Computed values

* substrate-free ZrO2 film 4 cation layers thick, cut parallel to the (110) plane of the tetragonal P42/nmc crystal, orientation given for a 3.6 × 3.6 × 5.2 Å bulk cell, uncapped, in-plane lattice optimized within the film's symmetry, areas referred to the as-cut film: LDA on r²SCAN+rVV10 geometries (remark: not checked against measurements) energy of the crystal that it was cut from relative to the bulk monoclinic (P21/c) phase 54.7 meV per cation
* substrate-free HfO2 film 8 cation layers thick, cut parallel to the (100) plane of the tetragonal P42/nmc crystal, Miller indices based on a 3.6 × 3.6 × 5.2 Å unit cell, each surface carrying 3 extra O in peroxide form per 37 Å² cell: r²SCAN on r²SCAN+rVV10 geometries (remark: not checked against measurements) energy of the crystal that it was cut from relative to the bulk monoclinic (P21/c) phase 147.5 meV per cation
* vacuum-separated Hf0.5Zr0.5O2 (101) slab containing 10 cation planes and constructed from the non-centrosymmetric orthorhombic structure (space group Pca2_1), c-axis polarization, alternating hafnium and zirconium planes, uncovered surfaces: LDA on r²SCAN+rVV10 geometries (remark: not checked against measurements) energy of the crystal that it was cut from relative to the bulk monoclinic (P21/c) phase 43.3 meV per cation, vacuum level at the polarization's positive face minus that at its negative face -2.54 eV